Relaxed structures from a DFT study of interstitial Ni at the P core of the 30° Shockley partial in InP (F-43m)

They can include metastable forms and reference structures, such as a clean host or a free molecule. Learned potentials proposed many of the starting structures, and made any amorphous part.

The defect in the perfect supercell (In288NiP288, charge +2, net moment 1.1 μB), relaxed in r2SCAN:
577
Lattice="21.7031 -20.4618 0 21.7031 20.4618 0 0 0 16.707" pbc="T T T"
P 21.702 -17.905 -0.001
In 24.114 -17.055 0
P 16.881 -14.488 -0.001
P 24.113 -14.496 -0.001
In 19.293 -13.639 0
In 26.523 -13.649 0
P 12.057 -11.079 -0.001
P 19.294 -11.082 -0.001
P 26.523 -11.088 0
In 28.937 -10.258 0.001
In 14.469 -10.229 0
In 21.704 -10.231 0
P 14.47 -7.672 -0.001
P 21.706 -7.673 -0.001
P 28.89 -7.691 0.005
Ni 33.73 -7.676 0.046
In 9.644 -6.822 0
In 16.881 -6.823 0
In 24.113 -6.818 0
P 9.645 -4.265 -0.001
P 16.882 -4.265 0
P 24.113 -4.261 -0.001
In 4.82 -3.415 0
In 12.057 -3.417 0
In 19.291 -3.413 0
In 26.518 -3.402 0
In 33.757 -3.399 0
P 4.818 -0.857 -0.001
P 12.057 -0.859 0
P 19.293 -0.855 0
P 40.992 -0.851 -0.001
P 26.524 -0.847 -0.001
P 33.759 -0.844 -0.001
In 0 -0.001 0
In 7.231 -0.01 0
In 14.469 -0.012 0
In 21.702 -0.001 0
In 28.93 0.016 -0.001
In 36.17 0.016 -0.001
P 7.229 2.548 0
P 14.47 2.547 0
P 21.703 2.557 -0.001
P 28.936 2.569 -0.001
P 36.171 2.57 -0.001
In 9.642 3.388 0
In 16.881 3.397 0
In 24.113 3.411 -0.001
In 31.347 3.421 -0.001
In 38.585 3.418 -0.001
P 9.64 5.946 0
P 16.882 5.957 0
P 24.114 5.968 -0.001
P 31.348 5.976 -0.001
In 12.057 6.767 0
In 19.292 6.812 0
In 26.525 6.823 -0.001
In 33.76 6.827 -0.001
P 12.057 9.325 0
P 19.291 9.373 -0.001
P 26.524 9.38 -0.001
In 14.47 10.169 0.001
In 21.703 10.226 -0.001
In 28.936 10.232 -0.001
P 14.392 12.745 0
P 21.692 12.785 -0.001
P 28.934 12.789 -0.001
In 24.108 13.639 0
P 24.109 16.197 -0.001
In 19.294 17.054 -0.001
P 32.587 -7.717 2.014
In 20.501 -17.047 2.088
P 20.499 -14.49 2.088
P 27.727 -14.503 2.088
In 15.675 -13.636 2.088
In 22.91 -13.642 2.089
P 15.676 -11.08 2.088
P 22.91 -11.083 2.088
P 30.135 -11.104 2.09
In 10.851 -10.229 2.088
In 18.087 -10.23 2.088
In 25.319 -10.233 2.09
P 10.851 -7.672 2.088
P 18.089 -7.673 2.088
P 25.314 -7.674 2.092
In 13.263 -6.823 2.089
In 20.499 -6.821 2.089
In 27.713 -6.811 2.106
P 6.025 -4.265 2.087
P 13.264 -4.266 2.088
P 20.499 -4.264 2.088
P 27.726 -4.256 2.09
P 34.977 -4.195 2.103
In 8.438 -3.416 2.088
In 15.675 -3.416 2.089
In 22.907 -3.409 2.089
In 30.121 -3.374 2.103
In 37.4 -3.368 2.101
P 1.202 -0.855 2.088
P 8.438 -0.858 2.088
P 15.676 -0.858 2.089
P 22.909 -0.852 2.088
P 30.139 -0.827 2.092
P 37.383 -0.822 2.089
In 3.615 -0.005 2.088
In 10.851 -0.012 2.089
In 18.086 -0.007 2.089
In 25.317 0.004 2.09
In 32.553 0.016 2.088
In 39.799 0.016 2.089
P 10.851 2.546 2.089
P 3.614 2.553 2.088
P 18.087 2.552 2.089
P 25.32 2.56 2.088
P 32.554 2.57 2.087
P 39.792 2.569 2.088
In 6.025 3.4 2.089
In 13.264 3.388 2.091
In 20.497 3.406 2.088
In 27.729 3.417 2.089
In 34.966 3.421 2.088
P 13.265 5.946 2.094
P 20.497 5.965 2.088
P 27.73 5.973 2.088
P 34.966 5.976 2.088
In 8.436 6.795 2.089
In 15.676 6.795 2.091
In 22.909 6.818 2.088
In 30.142 6.826 2.088
P 15.677 9.358 2.093
P 22.907 9.377 2.088
P 30.142 9.382 2.088
In 10.847 10.167 2.09
In 18.085 10.221 2.084
In 25.319 10.23 2.088
P 18.051 12.785 2.073
P 25.314 12.788 2.086
In 20.479 13.64 2.079
In 27.728 13.64 2.087
P 20.49 16.197 2.087
In 22.906 17.049 2.087
In 35.064 -6.715 2.176
P 21.704 -17.902 4.176
In 24.115 -17.052 4.177
P 16.882 -14.487 4.176
P 24.116 -14.493 4.176
In 19.293 -13.639 4.177
In 26.526 -13.645 4.178
P 12.057 -11.079 4.176
P 19.294 -11.082 4.176
P 26.529 -11.084 4.176
In 14.469 -10.229 4.177
In 21.704 -10.231 4.178
In 28.938 -10.239 4.18
P 14.471 -7.673 4.177
P 21.705 -7.673 4.178
P 28.966 -7.677 4.162
In 9.644 -6.822 4.176
In 16.883 -6.823 4.178
In 24.112 -6.819 4.183
In 31.371 -6.802 4.165
P 9.644 -4.265 4.176
P 16.882 -4.266 4.177
P 24.114 -4.262 4.178
P 31.359 -4.251 4.164
P 38.586 -4.257 4.179
In 4.821 -3.413 4.176
In 12.057 -3.416 4.177
In 19.292 -3.413 4.178
In 26.52 -3.404 4.182
In 33.76 -3.373 4.201
P 4.821 -0.855 4.176
P 12.057 -0.858 4.177
P 19.293 -0.856 4.177
P 26.525 -0.848 4.178
P 33.76 -0.826 4.18
P 40.996 -0.848 4.177
In 0.003 0.002 4.178
In 7.233 -0.007 4.177
In 14.47 -0.011 4.178
In 21.702 -0.001 4.178
In 28.931 0.014 4.184
In 36.175 0.019 4.182
P 14.471 2.547 4.18
P 7.233 2.552 4.176
P 21.703 2.557 4.177
P 28.936 2.568 4.178
P 36.172 2.572 4.177
In 9.645 3.397 4.178
In 16.881 3.399 4.178
In 24.113 3.411 4.177
In 31.347 3.42 4.177
In 38.586 3.419 4.178
P 9.645 5.957 4.178
P 16.882 5.959 4.18
P 24.114 5.969 4.177
P 31.348 5.975 4.176
In 12.057 6.796 4.179
In 19.292 6.816 4.175
In 26.524 6.823 4.177
In 33.76 6.827 4.177
P 12.058 9.36 4.183
P 19.289 9.377 4.174
P 26.524 9.38 4.176
In 14.466 10.204 4.175
In 21.702 10.229 4.175
In 28.935 10.233 4.176
P 14.481 12.771 4.211
P 21.689 12.788 4.167
P 28.934 12.79 4.175
In 16.893 13.649 4.183
In 24.106 13.641 4.172
P 24.11 16.198 4.175
In 19.298 17.058 4.179
In 20.499 -17.049 6.265
P 20.499 -14.491 6.264
P 27.732 -14.497 6.265
In 15.675 -13.637 6.265
In 22.91 -13.641 6.265
P 15.676 -11.08 6.265
P 22.912 -11.083 6.264
P 30.144 -11.09 6.266
In 10.85 -10.229 6.265
In 18.088 -10.23 6.266
In 25.322 -10.232 6.266
P 10.85 -7.672 6.265
P 18.091 -7.673 6.266
P 25.338 -7.673 6.261
P 32.562 -7.678 6.253
In 13.262 -6.823 6.265
In 20.502 -6.822 6.269
In 27.749 -6.821 6.261
In 34.965 -6.809 6.285
P 6.026 -4.263 6.264
P 13.263 -4.265 6.265
P 20.5 -4.264 6.266
P 27.738 -4.264 6.262
P 34.971 -4.255 6.269
In 8.439 -3.414 6.265
In 15.675 -3.416 6.266
In 22.909 -3.41 6.268
In 30.144 -3.409 6.266
In 37.383 -3.398 6.269
P 1.206 -0.851 6.265
P 8.439 -0.855 6.265
P 15.676 -0.859 6.266
P 22.909 -0.853 6.266
P 30.146 -0.852 6.263
P 37.379 -0.844 6.265
In 3.618 -0.001 6.265
In 10.851 -0.008 6.266
In 18.086 -0.006 6.266
In 25.318 0.002 6.268
In 32.551 0.017 6.27
In 39.792 0.007 6.266
P 3.617 2.557 6.265
P 10.852 2.551 6.266
P 18.088 2.553 6.266
P 25.32 2.559 6.266
P 32.553 2.57 6.266
P 39.79 2.563 6.265
In 6.029 3.405 6.265
In 13.264 3.399 6.267
In 20.497 3.408 6.265
In 27.729 3.416 6.268
In 34.965 3.421 6.266
P 13.265 5.959 6.268
P 20.497 5.968 6.264
P 27.73 5.973 6.266
P 34.966 5.976 6.265
In 8.439 6.811 6.266
In 15.675 6.811 6.266
In 22.908 6.82 6.264
In 30.141 6.826 6.264
P 15.675 9.373 6.266
P 22.906 9.379 6.263
P 30.141 9.383 6.264
In 10.849 10.221 6.267
In 18.087 10.227 6.264
In 25.318 10.233 6.264
P 18.09 12.787 6.265
P 25.313 12.791 6.261
In 20.502 13.643 6.264
In 27.727 13.641 6.263
P 20.499 16.201 6.265
In 22.911 17.053 6.265
P 21.704 -17.902 8.353
In 24.116 -17.053 8.353
P 16.882 -14.489 8.353
P 24.115 -14.494 8.353
In 19.293 -13.639 8.353
In 26.526 -13.645 8.354
P 12.057 -11.079 8.353
P 19.296 -11.081 8.353
P 26.528 -11.086 8.353
In 14.469 -10.23 8.353
In 21.706 -10.23 8.354
In 28.937 -10.238 8.354
P 14.469 -7.673 8.353
P 21.718 -7.672 8.354
P 28.946 -7.678 8.355
In 9.642 -6.821 8.353
In 16.881 -6.823 8.354
In 24.132 -6.822 8.355
In 31.35 -6.821 8.351
P 9.644 -4.264 8.353
P 16.882 -4.266 8.353
P 24.121 -4.264 8.353
P 31.355 -4.264 8.352
P 38.587 -4.258 8.352
In 4.823 -3.411 8.353
In 12.056 -3.415 8.353
In 19.291 -3.413 8.354
In 26.53 -3.412 8.354
In 33.761 -3.397 8.354
P 4.823 -0.853 8.353
P 12.058 -0.857 8.353
P 19.293 -0.855 8.353
P 26.528 -0.854 8.353
P 33.761 -0.843 8.353
P 40.996 -0.848 8.352
In 0.003 0.003 8.353
In 7.235 -0.004 8.354
In 14.469 -0.008 8.354
In 21.702 0 8.353
In 28.937 0.001 8.353
In 36.173 0.011 8.353
P 7.235 2.555 8.353
P 14.471 2.551 8.354
P 21.703 2.558 8.353
P 28.937 2.559 8.353
P 36.172 2.566 8.352
In 9.646 3.402 8.354
In 16.88 3.403 8.354
In 24.113 3.412 8.353
In 31.344 3.422 8.353
In 38.584 3.416 8.353
P 9.646 5.963 8.354
P 16.881 5.964 8.353
P 24.113 5.97 8.353
P 31.347 5.977 8.353
In 12.056 6.812 8.354
In 19.292 6.817 8.353
In 26.523 6.825 8.353
In 33.759 6.827 8.353
P 12.058 9.375 8.354
P 19.29 9.377 8.352
P 26.523 9.383 8.352
In 14.468 10.225 8.354
In 21.702 10.23 8.353
In 28.935 10.234 8.353
P 14.477 12.785 8.353
P 21.702 12.789 8.352
P 28.932 12.791 8.352
In 16.886 13.647 8.351
In 24.115 13.642 8.353
P 24.114 16.2 8.353
In 19.297 17.057 8.353
In 20.499 -17.049 10.441
P 20.499 -14.491 10.441
P 27.732 -14.497 10.441
In 15.675 -13.637 10.441
In 22.91 -13.641 10.442
P 15.676 -11.08 10.441
P 22.913 -11.082 10.442
P 30.144 -11.09 10.442
In 10.85 -10.228 10.441
In 18.088 -10.231 10.441
In 25.323 -10.232 10.442
P 10.85 -7.672 10.441
P 18.091 -7.673 10.44
P 25.341 -7.673 10.448
P 32.566 -7.679 10.447
In 13.262 -6.823 10.441
In 20.501 -6.822 10.439
In 34.968 -6.811 10.426
P 6.026 -4.263 10.442
P 13.263 -4.265 10.441
P 20.5 -4.264 10.44
P 27.738 -4.265 10.445
P 34.971 -4.256 10.438
In 8.439 -3.413 10.442
In 15.675 -3.416 10.441
In 22.909 -3.41 10.439
In 30.144 -3.409 10.439
In 37.383 -3.398 10.436
P 1.206 -0.851 10.441
P 8.439 -0.855 10.441
P 15.676 -0.859 10.441
P 22.909 -0.853 10.44
P 30.146 -0.852 10.442
P 37.379 -0.844 10.439
In 3.618 -0.001 10.442
In 10.851 -0.007 10.442
In 18.086 -0.006 10.441
In 25.318 0.002 10.439
In 32.551 0.017 10.436
In 39.792 0.007 10.44
P 3.617 2.557 10.441
P 10.852 2.551 10.441
P 18.088 2.553 10.44
P 25.32 2.559 10.44
P 32.553 2.57 10.439
P 39.79 2.563 10.441
In 6.029 3.405 10.442
In 13.264 3.399 10.441
In 20.497 3.408 10.441
In 27.729 3.417 10.438
In 34.965 3.421 10.44
P 13.264 5.96 10.439
P 20.497 5.967 10.441
P 27.73 5.973 10.439
P 34.966 5.976 10.44
In 8.439 6.811 10.442
In 15.675 6.811 10.441
In 22.908 6.82 10.441
In 30.141 6.826 10.441
P 15.674 9.373 10.441
P 22.906 9.379 10.441
P 30.141 9.383 10.441
In 10.85 10.22 10.441
In 18.087 10.227 10.441
In 25.318 10.232 10.442
P 18.089 12.787 10.436
P 25.314 12.79 10.444
In 20.501 13.643 10.44
In 27.728 13.641 10.442
P 20.499 16.201 10.44
In 22.911 17.053 10.441
In 27.754 -6.822 10.453
P 21.704 -17.902 12.529
In 24.115 -17.052 12.53
P 16.882 -14.488 12.529
P 24.116 -14.493 12.53
In 19.293 -13.639 12.53
In 26.527 -13.645 12.53
P 12.057 -11.079 12.529
P 19.294 -11.082 12.53
P 26.53 -11.084 12.53
In 14.469 -10.229 12.53
In 21.704 -10.231 12.529
In 28.94 -10.239 12.529
P 14.47 -7.673 12.529
P 21.706 -7.673 12.528
In 9.644 -6.822 12.53
In 16.882 -6.823 12.529
In 24.113 -6.819 12.525
In 31.383 -6.798 12.536
P 9.644 -4.265 12.53
P 16.882 -4.266 12.529
P 24.115 -4.262 12.528
P 38.585 -4.257 12.524
P 31.36 -4.248 12.541
In 4.821 -3.413 12.531
In 12.057 -3.416 12.53
In 19.292 -3.413 12.529
In 26.52 -3.404 12.526
In 33.761 -3.373 12.506
P 4.821 -0.855 12.53
P 12.057 -0.858 12.529
P 19.293 -0.856 12.529
P 26.525 -0.848 12.528
P 33.761 -0.826 12.526
P 40.995 -0.848 12.528
In 0.002 0.002 12.529
In 7.233 -0.006 12.53
In 14.469 -0.011 12.529
In 21.702 -0.001 12.529
In 28.931 0.015 12.521
In 36.175 0.019 12.524
P 14.471 2.547 12.527
P 7.233 2.552 12.53
P 21.703 2.557 12.529
P 28.936 2.569 12.526
P 36.173 2.572 12.528
In 9.645 3.397 12.53
In 16.881 3.399 12.529
In 24.113 3.411 12.529
In 31.347 3.42 12.529
In 38.586 3.419 12.529
P 9.645 5.957 12.529
P 16.882 5.959 12.527
P 24.114 5.969 12.529
P 31.348 5.975 12.529
In 12.057 6.798 12.528
In 19.292 6.815 12.53
In 26.524 6.823 12.529
In 33.759 6.827 12.529
P 12.057 9.362 12.526
P 19.289 9.376 12.53
P 26.524 9.38 12.529
In 14.466 10.206 12.532
In 21.702 10.229 12.531
In 28.935 10.233 12.53
P 14.48 12.772 12.503
P 21.692 12.788 12.534
P 28.934 12.79 12.53
In 16.891 13.649 12.518
In 24.108 13.64 12.533
P 24.111 16.198 12.53
In 19.297 17.058 12.526
P 28.976 -7.675 12.551
In 35.033 -6.725 14.533
In 20.501 -17.047 14.618
P 20.499 -14.49 14.618
P 27.727 -14.502 14.618
In 15.675 -13.636 14.618
In 22.91 -13.642 14.618
P 15.676 -11.08 14.618
P 22.911 -11.083 14.618
P 30.136 -11.103 14.618
In 10.851 -10.229 14.618
In 18.087 -10.23 14.618
In 25.32 -10.234 14.617
P 10.851 -7.672 14.618
P 18.089 -7.673 14.618
P 25.317 -7.674 14.615
In 13.263 -6.823 14.618
In 20.499 -6.821 14.617
In 27.717 -6.813 14.607
P 6.025 -4.265 14.618
P 13.263 -4.266 14.618
P 20.498 -4.264 14.618
P 27.727 -4.257 14.617
P 34.974 -4.203 14.605
In 8.438 -3.416 14.619
In 15.675 -3.416 14.618
In 22.907 -3.409 14.617
In 30.121 -3.371 14.603
In 37.397 -3.372 14.604
P 1.202 -0.854 14.618
P 8.438 -0.858 14.618
P 15.676 -0.858 14.618
P 22.909 -0.852 14.617
P 30.139 -0.825 14.613
P 37.381 -0.825 14.615
In 3.615 -0.005 14.618
In 10.851 -0.012 14.618
In 18.086 -0.007 14.618
In 25.317 0.004 14.617
In 32.554 0.016 14.618
In 39.797 0.014 14.617
P 10.851 2.547 14.618
P 3.614 2.554 14.618
P 18.087 2.552 14.617
P 25.32 2.561 14.617
P 32.555 2.57 14.618
P 39.791 2.568 14.617
In 6.026 3.4 14.618
In 13.264 3.388 14.616
In 20.497 3.406 14.618
In 27.729 3.417 14.617
In 34.966 3.422 14.617
P 13.266 5.946 14.613
P 20.497 5.965 14.617
P 27.73 5.973 14.617
P 34.966 5.977 14.617
In 8.436 6.796 14.619
In 15.676 6.796 14.617
In 22.909 6.818 14.618
In 30.142 6.826 14.618
P 15.677 9.359 14.614
P 22.907 9.377 14.618
P 30.142 9.382 14.617
In 10.847 10.172 14.62
In 18.085 10.219 14.62
In 25.319 10.23 14.618
P 18.06 12.783 14.62
P 25.314 12.788 14.619
In 20.485 13.64 14.623
In 27.728 13.64 14.619
P 20.491 16.197 14.617
In 22.907 17.05 14.619
P 32.586 -7.713 14.697
In 31.21 -6.715 16.683
P 31.327 -4.195 16.705
P 38.566 -4.242 16.705
In 16.866 13.674 16.694
